Computed values

| compound | system | theory | remark | binding energy Eb of the carbon 1s level with respect to the vacuum level of the surface without adsorbates (calibrated to one measured line) [eV] |
|---|---|---|---|---|
| α-cristobalite SiO2 (101) with silanol number αOH = 4.9 nm⁻² (single silanols) | C atom (in C2H6ClSi; bonded to 3 H and Si; one of 2 alike) of the adsorbed product of the step O-H* + SiMe3Cl → O-SiMe2Cl* + CH4, surface coverage 0.61 nm⁻² | PBEsol ΔSCF on r2SCAN+rVV10 geometries | its lab check passed, but had no case like this; the product may have lower forms | 290.04 |